Simulation summary

Compound	Case	Functional	Remark	Core-level Al 2p binding-energy shift (relative to the mean line inside the amorphous Al2O3) [eV]
non-crystalline Al₂O₃ layer over a non-crystalline InGaZn₄O₇ underlayer	Al atom (bonded to 4 O at 1.75 to 1.83 Å; 1.5 Å into the amorphous Al2O3 from the interface) in a stack	r²SCAN ΔSCF on HSE06 geometries	atoms' shifts narrowly missed their lab check; one small model of the interface; the frozen core made Al's shifts 12% off in test molecules	0.14